Simulation summary

When a C atom (in C5H7O2; bonded to H and 2 C) of reacted acetylacetone (enol) (split into C5H7O2 (on Zn) and H (on O)) on adsorbate-free wurtzite-type ZnO(10-10) (adsorbed at a surface density of 0.75 × 10¹⁴ per cm²) is calculated with r²SCAN ΔSCF on r²SCAN+rVV10 geometries (remark: other products may be lower), the core-level C 1s binding energy (from the vacuum level of the adsorbate-free surface, calibrated to one measured line) is 289.41 eV.
We ran HISS on the F_O defect in sinoite (N2OSi2) (total magnetization (μB): 1 for q = 0, 0 for q = -1, metastable minimum for q = -1) (remark: one charge is never the lowest (negative U); such values missed their lab check) and found that its relaxation energy (charge 0, from the geometry of charge -1) is 1.50 eV, its Huang Rhys factor (charge 0, from the geometry of charge -1) is 34, its effective phonon energy (charge 0, along the 0/-1 configuration coordinate) is 40 meV, its relaxation energy (charge -1, from the geometry of charge 0) is 1.52 eV, its Huang Rhys factor (charge -1, from the geometry of charge 0) is 33 and its effective phonon energy (charge -1, along the 0/-1 configuration coordinate) is 41 meV.
We ran PBEsol ΔSCF on r²SCAN geometries on the Na_i–Sn_Si center in alpha-quartz O2Si (charge +1, atom: Na with 6 O at 2.19 to 2.47 Å and 1 Si at 2.79 Å, part of the defect) (remark: such values missed their lab check, which had only other elements) and found that its core-level Na 1s binding-energy shift (relative to interstitial Na at charge +1) is -0.13 eV.
We ran transition-state theory on RPBE with r²SCAN+rVV10's prefactor on a single Ni adatom at an A step (with a square microfacet) of Ag(111) (remark: the same calculation in r2SCAN+rVV10 missed its lab check on barriers; functionals disagree on its spin; the prefactor is assumed, and may be tenfold off; only a scale, as the barrier is under 3 kT) and found that its rate per path of descending the step by exchange (400 °C) is 1.9e+11 s⁻¹.
We ran r2SCAN on interstitial O near the interface of SiO2 on 4H-SiC(11-20) (1.4 Å into the 4H-SiC from interface 1, bonded to 2 Si at charge +2, bonded to 3 Si at charge -2) (remark: one site in one model; includes a wider rearrangement of the stack; its rebonding leaves an atom further out short of a bond; the defect moves or rebonds away from this site; the same calculation in HSE06 missed its lab check) and found that its transition level above valence band of 4H-SiC (+1/0) is 0.64 eV.
We ran r²SCAN on HSE06 geometries on the V_O–V_O center in zircon (O4SiZr) (charge -3, spin 1/2, about C1 symmetry, nucleus: O with 1 Si at 1.70 Å and 2 Zr at 2.10 to 2.20 Å, 3.8 Å from the atom with the most spin) (remark: the sign means little, as η is near 1) and found that its quadrupole coupling eQVzz/h of ¹⁷O is -2.36 MHz.
When aqueous Si-C bond cleavage of SiF3-CH=CH2 by OH⁻ (cluster model of an as-deposited or plasma-treated low-k film) (3 additional explicit water molecules, 1 M etchant, associative mechanism) is calculated with ωB97M-V/C-PCM//B3LYP-D4 (remark: this method missed its lab check; the change with temperature is unreliable), the log10 of the Eyring rate per bond in s⁻¹ (80 °C, 1 mol/L of etchant) is -5.7.
When the N_i–S_Si center in Si-I (charge 0, spin 1/2, about Cs symmetry, nucleus: S with 3 Si at 2.30 to 2.34 Å, part of the defect, 2.34 Å from the atom with the most spin) is calculated with HSE06 (remark: the cell is far too small for this state), the quadrupole coupling eQVzz/h of ³³S is 26.2 MHz, the field-gradient asymmetry η is 0.01, the net spin on the atom (in its Voronoi cell) is 0.041 electrons, the net s spin on the atom (in its PAW sphere) is 0.027 electrons, the net p spin on the atom (in its PAW sphere) is -0.002 electrons and the net d spin on the atom (in its PAW sphere) is 0.003 electrons.
When a Ga atom (bonded to 5 O; 3.50 Å from the defect) at an O vacancy (charge +2; the missing O was bonded to 1 In and 2 Ga; nearest metals Ga at 2.1 Å, Ga at 2.2 Å, In at 2.9 Å, In at 3.3 Å and Ga at 3.4 Å) in amorphous In-Ga oxide (In:Ga = 1:2) is calculated with LAK on r²SCAN geometries (remark: such values missed their lab check; a learned potential made the glass), the quadrupole coupling C_Q of ⁷¹Ga is 3.0 MHz.
We ran r²SCAN + T-matrix and Boltzmann transport on Co on Ga's site in wurtzite GaN [P63mc] (charge +2, no free-carrier scattering, 1e20 defects/cm³, 300 K, relaxation-time approximation) (remark: this method missed its lab check on dopants that give free carriers; the defect's scattering is probably a little low; the change in the bonds probably reaches beyond the atoms calculated) and found that its phonon frequency (below which 50% of the heat is carried) is 2.3 THz and its phonon mean free path (below which 50% of the heat is carried) is 860 nm.
We ran RPBE//r²SCAN+rVV10 on the reaction O-H* + Sn(tBu)(NMe2)3 → O-Sn(tBu)(NMe2)2* + HNMe2 (first ligand exchange) on hydroxylated cubic bixbyite In2O3(111) with 3.4 bridging OH groups per nm² (1.78 nm² surface cell) (remark: r2SCAN+rVV10 missed its lab check on barriers) and found that its activation barrier (from the adsorbed state) is -0.37 eV, its transition-state energy (relative to the separated reactants) is 0.97 eV and its reverse barrier (from the adsorbed products) is 0.19 eV.
We ran r2SCAN on an O atom (bonded to 1 In and 2 Ga; 3.33 Å from the defect) at an O vacancy holding one H (charge -1; as H on metal; the missing O was bonded to 1 In, 1 Ga and 1 Zn; nearest metals Ga at 1.6 Å, Zn at 1.7 Å, In at 2.5 Å, Zn at 3.2 Å and Ga at 3.2 Å) in amorphous multicomponent oxide with In, Ga and Zn cations in a mole ratio of 1:2:1 (remark: not checked against measurements; a learned potential made the glass; metals trap two of the electrons, and in HSE06 such forms are almost never as stable as charge +1; without the cell's charged background, about 0.2 eV higher per unit of positive charge; with the core hole its sign may differ) and found that its initial-state O 1s binding-energy shift (relative to its element's mean in the defect-free film) is -0.27 eV and its initial-state O 1s binding-energy shift (relative to the same atom without the defect) is -0.50 eV.
We ran HISS on H_i in a-In-Sn-Zn-O (In:Sn:Zn = 1:1:1) (realization no. 1 of the 150-atom cell, electron chemical potential at the CBM, atomic reference ½H2) (remark: a learned potential made the glass; not checked against measurements) and found that its formation energy at the most stable site (charge +1) is -1.44 eV and its formation energy at the most stable site (charge -1, counting only the hydride at -1) is 0.46 eV.
When a Zn atom (bonded to 4 O; 3.78 Å from the defect) at an O vacancy holding one H (charge -1; as H on metal; the missing O was bonded to 2 Ga and 1 Zn; nearest metals Zn at 1.8 Å, Ga at 1.9 Å, Ga at 2.1 Å, Zn at 2.7 Å and Ga at 3.4 Å) in a-Ga-Zn-O (cation ratio Ga:Zn = 1:2) is calculated with LAK on r²SCAN geometries (remark: such values missed their lab check; a learned potential made the glass; metals trap two of the electrons, and in HSE06 such forms are almost never as stable as charge +1), the quadrupole coupling C_Q of ⁶⁷Zn is 38.2 MHz.
When H2* → 2 H* on Al/Ni-terminated NiAl(110) with 8.5 CH3 per nm² preadsorbed (surface cell area 0.94 nm²) is calculated with RPBE//rev-vdW-DF2 (remark: DFT didn't follow the whole path; it binds differently on the clean surface), the energy of the transition state less that on the clean surface, both relative to the gas is 0.80 eV.
We ran HSE06 on r²SCAN geometries on a Zn atom (bonded to 5 O at 1.92 to 2.32 Å) in amorphous multicomponent oxide with In, Ga and Zn cations in a mole ratio of 3:2:1 (pristine structure from quench run 4) (remark: such values missed their lab check; a learned potential made the glass) and found that its quadrupole coupling C_Q of ⁶⁷Zn is -11.8 MHz.
We ran r²SCAN+rVV10 on the etch step (*GeH)(*Si)2Si(OH) + HBr(g) → (*GeH)(*Si)SiBr(OH) + *SiH (HBr breaking the Si-Si back bond) on Si0.5Ge0.5(100): OH on each dimer Si, H on each dimer Ge, on alternate sides of the row (Si site with starting neighbours O 1.66 Å, Si 2.35 Å, Si 2.37 Å, Ge 2.47 Å, cell area 1.22 nm²) (remark: one random arrangement of the alloy; other bonds change too) and found that its length of the new Si-Br bond in the product is 2.27 Å and its length of the new Si-H bond in the product is 1.49 Å.
When a shorted capacitor of wurtzite Al0.67Sc0.33N (0001) on Pt(111) and under Zr-ended ZrN(111) (8 cation planes thick, ordered alloy with zigzag chains of the rarer cation, fcc Pt and rock-salt ZrN strained to fit the film, abrupt single-domain model, polarized away from the top interface, at the interface that the polarization points away from) is calculated with r²SCAN+rVV10 (remark: not checked against measurements), the areal density of contacts from the film's N to the electrode's Zr is 10.9 per nm², the shortest length of contacts from the film's N to the electrode's Zr is 2.11 Å, the mean length of contacts from the film's N to the electrode's Zr is 2.14 Å, the areal density of contacts from the film's Sc to the electrode's Zr is 10.9 per nm², the shortest length of contacts from the film's Sc to the electrode's Zr is 3.25 Å and the mean length of contacts from the film's Sc to the electrode's Zr is 3.26 Å.
When In at the coincidence interface of Ru(0001) with Ti-terminated TiN(111) (one solute atom per 1.01 nm², matched at 16:13 surface cells, rotated by 13.9°, TiN strained by 0.3% and 0.3%) is calculated with RPBE (remark: the same calculation in r2SCAN missed its lab check; an idealized interface, with no sites tried inside the TiN; the conductor would break within itself first), the Rice-Wang change in the work of separation per solute atom (negative if embrittling) (solute on the Ru fracture surface) is -1.63 eV.
When a vanadium interstitial in hexagonal B2Ta [#191] is calculated with optB86b-vdW on r²SCAN geometries (remark: not checked against measurements; it pushes an atom of B off its site), the solution energy (against bulk V) is 7.49 eV.
We ran r²SCAN+rVV10//rev-vdW-DF2 on the NH3* → NH2* + H* step on the (10-15) facet of Ru precovered with 1.2 DMBD per nm² (1.69 nm² cell, dmbd: 2,3-dimethylbutadiene) (remark: the same calculation in rev-vdW-DF2 missed its lab check on clean surfaces' barriers) and found that its activation barrier from the adsorbed reactant is 0.75 eV and its reverse activation barrier from the separately adsorbed products is 1.55 eV.
We ran HSE06-D3//r²SCAN+rVV10 on TaCl5 on anatase TiO2(101) with a fluorinated surface of 5.2 terminal F and 5.2 bridging F per nm² (molecularly adsorbed at 0.86 per nm²) (remark: not checked against measurements) and found that its adsorption energy (negative if bound) is -0.84 eV.
When an O atom (bonded to 3 Ga; 3.05 Å from the defect) at an O vacancy holding one H (charge +1; as H on metal; the missing O was bonded to 1 In and 2 Ga; nearest metals Ga at 1.7 Å, In at 2.1 Å, Ga at 2.3 Å, Ga at 3.2 Å and Ga at 3.4 Å) in a-In-Ga-O (cation ratio In:Ga = 1:5) is calculated with HSE06 on r²SCAN geometries (remark: such values missed their lab check; a learned potential made the glass), the quadrupole coupling C_Q of ¹⁷O is 5.64 MHz.
We ran r²SCAN+rVV10 on C2H6 adsorbed on aminated monoclinic HfO2 (001) with surface densities of 3.8 bridging NH2 and 3.8 bridging OH per nm² (molecularly adsorbed at 0.95 per nm²) (remark: the surface is metastable, as it has a lower form) and found that its shortest nonbonded distance from adsorbate H to surface Hf is 3.05 Å, its largest change in C-H bond length on adsorption is 0.004 Å and its largest change in C-C bond length on adsorption is 0.000 Å.
We ran rev-vdW-DF2//r²SCAN+rVV10 on the ligand transfer F* + ZrCl4 → Cl* + ZrFCl3, which hands Cl to a top La atom (originally bonded to 9 F) on (0001) LaF3 (1.33 nm² surface cell) (remark: r2SCAN+rVV10 missed its lab check on barriers; a higher saddle may lie on the way; a lower path may exist) and found that its activation barrier (from the adsorbed state) is 0.50 eV, its transition-state energy (relative to the separated reactants) is -1.12 eV, its reverse barrier (from the adsorbed products) is 0.55 eV and its overall barrier (largest rise from any state to a later one, desorption included) is 1.36 eV.
We ran HSE06 on the Ga_Ge–Al_Ge center in Ge-I (total spin moment of 1 μB in the -1 charge state and 0 μB in the -2 charge state) (remark: the pair isn't bound at some charges) and found that its mass-weighted displacement ΔQ between the charge states (-1/-2) is 1.99 amu^½ Å and its largest displacement of an atom between the charge states (-1/-2) is 0.11 Å.
When *CHC(C)N → *CHCC + *N on the Co/Si-terminated CoSi2(110) facet is calculated with harmonic transition-state theory on optB88-vdW//rev-vdW-DF2 (remark: the same calculation in rev-vdW-DF2 missed its lab check on barriers), the log10 of the forward rate constant in s⁻¹ (200 °C) is 0.2, the log10 of the forward rate constant in s⁻¹ (300 °C) is 2.6, the log10 of the forward rate constant in s⁻¹ (400 °C) is 4.2 and the log10 of the backward rate constant in s⁻¹ (300 °C, per site at unit coverages) is 8.3.
When gaseous Al(vinyl)2 (name: divinylaluminium) is calculated with binary-encounter-Bethe (BEB) theory on G0W0 levels//ωB97X-D3(BJ) (remark: not checked against measurements), the electron-impact ionization rate coefficient (Maxwellian electrons, kT = 2 eV) is 8.1e-16 m³/s, the electron-impact ionization rate coefficient (Maxwellian electrons, kT = 3 eV) is 5e-15 m³/s, the electron-impact ionization rate coefficient (Maxwellian electrons, kT = 5 eV) is 2.6e-14 m³/s and the electron-impact ionization rate coefficient (Maxwellian electrons, kT = 10 eV) is 1.2e-13 m³/s.
We ran r²SCAN-D4//ωB97X-D3(BJ) on gas-phase CH3CH2I activation by RuCl2(CO)2 through oxidative addition to yield Ru(C2H5)Cl2I(CO)2 (remark: the same calculation in ωB97M-V missed its lab check on transition metals' reaction enthalpies; a species has a lower, rearranged form) and found that its reaction enthalpy at 298 K is -5.6 kJ/mol.
We ran G0W0@ωB97X-D3(BJ)//ωB97X-D3(BJ) on gaseous MgH(NiPr2) (name: (diisopropylamido)hydridomagnesium) (remark: not checked against measurements) and found that its binding energy of occupied level 8 (counted from the highest, with levels of like energy grouped) is 13.9 eV, its binding energy of occupied level 9 (counted from the highest, with levels of like energy grouped) is 14.4 eV, its binding energy of occupied level 10 (counted from the highest, with levels of like energy grouped) is 14.8 eV, its binding energy of occupied level 11 (counted from the highest, with levels of like energy grouped) is 15.3 eV, its binding energy of occupied level 12 (counted from the highest, with levels of like energy grouped) is 15.6 eV and its binding energy of occupied level 13 (counted from the highest, with levels of like energy grouped) is 16.3 eV.
We ran r²SCAN+rVV10 on diffusion of the interstitial N along the coincidence interface of C54 TiSi2(001) with two sheets of graphene (matched at 1:4 surface cells, rotated by 0.1°, graphene strained by -2.8% and -3.4%, with a the shortest axis and c the longest) (remark: the same calculation in r2SCAN missed its lab check; an idealized interface) and found that its migration barrier (along [110]) is 1.76 eV, its migration barrier (in the plane, perpendicular to [110]) is 1.76 eV, its migration barrier in the easiest direction minus the bulk's is 0.81 eV and its migration barrier in the easiest direction minus the bulk's, plus the segregation energy is -1.12 eV.
When substitutional S on the Si site 4.6 Å below the Si/Ti-terminated C54-TiSi2(131) surface (indexed with a < b < c) is calculated with BEEF-vdW on rescaled rev-vdW-DF2 geometries (remark: the same calculation in rev-vdW-DF2 missed its lab check on pure metals), the substitution energy (S taken from gaseous H2S minus H2, Si returned to solid Si) is -0.03 eV.